Calculated properties

PBEsol+DMFT predicts that a neutral Ir_{Co} center (site 2 of 2) in Ga2PtCo2IrMn2 (space group P-4m2, no. 115) (32-atom supercell) has a largest lasting moment of a d shell in the paramagnet of 3.667 μB and a largest instantaneous moment of a d shell of 3.811 μB.
PBEsol+DMFT gives a Ti_{Cu} center (site 2 of 2) in kesterite ZnCu2GeTe4 (1 of 8 replaced) a largest lasting moment of a d shell in the paramagnet of 1.536 μB and a largest instantaneous moment of a d shell of 2.086 μB.
PBEsol+DMFT predicts that the (001) surface of V4SbSe8 (space group F-43m) (10.2 Å film) has a largest lasting moment of a d shell in the paramagnet of 2.280 μB and a largest instantaneous moment of a d shell of 2.660 μB.
PBEsol+DMFT gives a neutral Cr_{Co} center in CoMn2Cr (space group P4/mmm, no. 123) (32-atom supercell) a largest lasting moment of a d shell in the paramagnet of 2.912 μB and a largest instantaneous moment of a d shell of 3.268 μB.
PBEsol+DMFT gives an As_{Se} center (3-fold site) in MnTi4Se8 (space group R-3m, no. 166) (1 of 16 replaced) a largest lasting moment of a d shell in the paramagnet of 4.287 μB and a largest instantaneous moment of a d shell of 4.352 μB.
PBEsol+DMFT predicts that SnFeLaCaO6 (space group Pc, no. 7) (remark: not the ground state) has a largest lasting moment of a d shell in the paramagnet of 4.699 μB and a largest instantaneous moment of a d shell of 4.727 μB.
PBEsol+DMFT gives SnMn3 (space group P63/mmc, no. 194) a largest lasting moment of a d shell in the paramagnet of 2.028 μB and a largest instantaneous moment of a d shell of 2.694 μB.
PBEsol+DMFT predicts that a neutral v_{Fe} center (next to 8 Al and 4 Fe) in Al4Fe3 (space group C2/m, no. 12) (42-atom supercell) has a largest lasting moment of a d shell in the paramagnet of 1.454 μB and a largest instantaneous moment of a d shell of 2.094 μB.
PBEsol+DMFT gives a Fe_{Mn} center in barium manganese fluoride (BaMnF4) (space group Cmc21, no. 36) (1 of 4 replaced) (remark: not the ground state) a largest lasting moment of a d shell in the paramagnet of 4.916 μB and a largest instantaneous moment of a d shell of 4.924 μB.
PBEsol+DMFT predicts that CoLaBN (space group P4/nmm, no. 129) has a largest lasting moment of a d shell in the paramagnet of 0.094 μB and a largest instantaneous moment of a d shell of 1.407 μB.
PBEsol+DMFT predicts that a Ru_{Ge} center (6-fold site) in germanium nitride (Ge3N4) (space group I41/amd, no. 141) (1 of 12 replaced) has a largest lasting moment of a d shell in the paramagnet of 1.614 μB and a largest instantaneous moment of a d shell of 2.039 μB.
PBEsol+DMFT predicts that MoCs2Br6 (space group Fm-3m, no. 225) has a largest lasting moment of a d shell in the paramagnet of 1.914 μB and a largest instantaneous moment of a d shell of 2.343 μB.
PBEsol+DMFT predicts that the (100) face of NiTbSb2 (space group P4/nmm, no. 129) (4.3 Å thick film) has a largest lasting moment of a d shell in the paramagnet of 0.081 μB, a largest instantaneous moment of a d shell of 0.976 μB and a mass enhancement of the quasiparticles of 1.145.
PBEsol+DMFT gives a thin (0001)-oriented layer of PdCo (~8 Å thick ({111} of the parent cubic lattice), outermost Pd replaced by Pt) a largest lasting moment of a d shell in the paramagnet of 1.286 μB, a largest instantaneous moment of a d shell of 1.818 μB and a mass enhancement of the quasiparticles of 2.805.
PBEsol+DMFT predicts that AgCuBrCl3 (space group P1, no. 1) has a largest lasting moment of a d shell in the paramagnet of 0.014 μB, a largest instantaneous moment of a d shell of 0.190 μB and a mass enhancement of the quasiparticles of 1.000.
PBEsol+DMFT predicts that a neutral Co_{Cu} center (next to 4 Co and 8 Cu) in Cu6AgCo (space group P4/mmm, no. 123) (32-atom supercell) has a largest lasting moment of a d shell in the paramagnet of 1.422 μB and a largest instantaneous moment of a d shell of 1.775 μB.